Task: estimate the RPBE//r²SCAN+rVV10 result for the reaction GeH4(g) + H* → GeH3* + H2(g) (exchange with a surface group; the molecule's Ge atom gives one of its own H atoms to the leaving group, and takes the surface's) at a surface Si atom on Si(110) surface with H termination (1.25 nm² cell) (remark: not checked against measurements).
Answer: activation barrier (from the adsorbed state) 1.99 eV, transition-state energy (relative to the separated reactants) 2.07 eV, reverse barrier (from the adsorbed products) 1.97 eV and overall barrier (largest rise from any state to a later one, desorption included) 2.07 eV

Q: What does rev-vdW-DF2 give for the band of the O-H stretch of OH bonded to two Hf (one mode per cell) at the reacting site after the step O-H* + SiMe3(NMe2) → O-SiMe3* + HNMe2 on hydroxylated m-HfO$_{2}$($\bar{1}$11) with 2.3 terminal and 2.3 bridging OH groups per nm² (1.3 nm² cell) (remark: such values missed their lab check in r2SCAN+rVV10; the product may have lower forms)?
A: The harmonic wavenumber is 3614 cm-1.